[r²SCAN+rVV10] MnFeSi2 in P21, neutral H interstitial, 32-atom cell, from the pure elements (remark: doubtful: it includes the strain energy of another functional's geometry): formation enthalpy = 0.65 eV
[r²SCAN+D3(BJ)-ATM] Sr2Ir4ZnSn3 in P-4m2, neutral Ir vacancy (site 2 of 3), 30-atom cell, from the pure elements: formation enthalpy = 0.81 eV
[r2SCAN meta-GGA] Ge11Si in P-4m2, neutral Ge vacancy defect (Vac_Ge) (site 5 of 6), 48-atom cell, Ge-rich: formation enthalpy = 2.76 eV
[mBEEF] magnesium bismuth oxide MgBi4O8 in P-1, neutral Bi vacancy defect (Vac_Bi) (site 2 of 3), 26-atom cell, from the pure elements (remark: doubtful: it includes the strain energy of another functional's geometry): formation enthalpy = 5.45 eV
[GGA-PBEsol] Cr2CeCSi2 in P4/mmm, neutral Si on the C site (Si_C), 24-atom cell, from the pure elements: formation enthalpy = 1.74 eV
[optB88-vdW] intermetallic Sc4RhPd2In in R-3m, neutral In on the Pd site (In_Pd), 32-atom cell, from the pure elements (remark: doubtful: it includes the strain energy of another functional's geometry): formation enthalpy = 1.28 eV
[PET-OMat-S (machine-learned potential)] barium iridium silver carbide Ba2IrAgC in P4/mmm, neutral Ir on the Ag site (Ir_Ag), 30-atom cell, from the pure elements: formation enthalpy = 1.43 eV
[DFT-LDA] intermetallic Mg3La4Co2 in P2/m, neutral Mg vacancy defect (Vac_Mg) (10-fold site), 36-atom cell, from the pure elements (remark: doubtful: it includes the strain energy of another functional's geometry): formation enthalpy = 1.64 eV